{"formula": "cesium astatide (CsAt)", "sg": "No. 221", "xc": "r2SCAN", "mean electronic relative permittivity": 3.392, "long-wavelength refractive index (mean over directions)": 1.842, "birefringence (extraordinary less ordinary index)": 0.000}
{"formula": "FrAgCu2TeSe", "sg": "Cm", "case": "1 + 1 superlattice", "xc": "r2SCAN+D3(BJ)-ATM", "mean electronic relative permittivity": 5.212, "long-wavelength refractive index (mean over directions)": 2.283}
{"formula": "Ca₂BiI (calcium bismuth iodide)", "sg": "No. 166", "xc": "PBEsol", "remark": "doubtful", "mean electronic relative permittivity": 7.908, "long-wavelength refractive index (mean over directions)": 2.812}
{"formula": "LN-type zinc metastannate", "xc": "AK13", "mean electronic relative permittivity": 4.038, "long-wavelength refractive index (mean over directions)": 2.010}